DFT results

r2SCAN+rVV10 predicts that oxygen-deficient ZrO2 in the antipolar Pbca phase, with 3.12% of oxygen sites empty and no charge compensation (Zr32O62 supercell, cell shape and volume relaxed to zero stress) has a mean Bader charge of Zr of 2.61 e and a mean Bader charge of O of -1.35 e.
r2SCAN+rVV10 predicts that monoclinic (P21/c) ZrO2 (clamped to the polar phase's (011) plane at 0% biaxial strain, in its own lowest orientation) has a mean Bader charge of Zr of 2.69 e and a mean Bader charge of O of -1.34 e.
r2SCAN+rVV10 predicts that tetragonal (P42/nmc) ZrO2 with N on 3.12% of the anion sites and H on 3.12% of the anion sites (Zr32O60N2H2 supercell, cell shape and volume relaxed to zero stress) has a mean Bader charge of Zr of 2.68 e, a mean Bader charge of O of -1.35 e, a mean Bader charge of H of -0.62 e and a mean Bader charge of N of -1.72 e.
r2SCAN+rVV10 gives polar orthorhombic (Pca21) ZrO2 with N on 3.12% of the anion sites and compensating vacancies on 1.56% of the O sites ((111) film at 0% biaxial strain, Zr32O61N2 cell) a mean Bader charge of Zr of 2.67 e, a mean Bader charge of O of -1.35 e and a mean Bader charge of N of -1.69 e.